Simulation summary

Al5W (P6322, No. 182), aluminum–tungsten divacancy | RPBE (remark: not checked against measurements; uses lower magnetic states in which it wasn't relaxed) | binding energy (positive if they attract) (Al vacancy and W vacancy): 0.32 eV